Computed values

Sb3As5O12 (P1) | rSCAN (remark: doubtful: it includes the strain energy of another functional's geometry) | ΔE_mix vs. P21/c As2O3 and P21/c Sb2O3 5.108 meV atom⁻¹